Calculated properties

Calculations on Rb₃NaEr₂(IO₃)F₉ [R3m] (gap: G0W0) with the Bethe-Salpeter equation (on r2SCAN's bands, from G0W0's gap) (remark: 4f levels left out) yield a theoretical lowest dipole-allowed excitonic transition energy (using the G_0W_0 gap) of 6.03 eV. With the Bethe-Salpeter equation (on r2SCAN's bands, from G0W0's gap), we obtain for (C₂H₆)(CH₄)(HCl)₂(PClF₂) [P1] (gap: G0W0) a theoretical lowest dipole-allowed excitonic transition energy (using the G_0W_0 gap) of 6.72 eV. With the Bethe-Salpeter equation (on r2SCAN's bands, from G0W0's gap), we obtain for Hf2Ti2V2O13 [Cmm2] (gap: G0W0) a theoretical lowest dipole-allowed excitonic transition energy (using the G_0W_0 gap) of 2.86 eV. Calculations on Ca₇Ge₄Cl₂₈ [P-1] with the Bethe-Salpeter equation (on r2SCAN's bands, from G0W0's gap) yield a theoretical lowest dipole-allowed excitonic transition energy (using the G_0W_0 gap) of 5.03 eV. With the Bethe-Salpeter equation (on r2SCAN's bands, from G0W0's gap), we obtain for the sodium calcium niobium oxide Na₂CaNb₄O₈ [P-62m] (gap: G0W0) a theoretical lowest dipole-allowed excitonic transition energy (using the G_0W_0 gap) of 2.23 eV. With the Bethe-Salpeter equation (on r2SCAN's bands, from G0W0's gap), we obtain for BaTeF₆ [R-3] (gap: G0W0) a theoretical lowest dipole-allowed excitonic transition energy (using the G_0W_0 gap) of 5.24 eV.